At the GGA-PBEsol level, an Al_Ge center (next to 2 S and 1 Se) in a sheet of ordered GeS0.5Se0.5 (12.5% Al) (remark: doubtful: the moment doesn't fit the electron count, so bands are partly filled on this k-mesh) shows a cell spin magnetic moment of 0.556 μ_B and a maximum spin magnetic moment on a single atom of 0.036 μ_B. At the GGA-PBE level, a (001)-oriented IrPt4 surface (No. 87) (5.9 Å film) shows a calculated bandgap energy of 0.00 eV.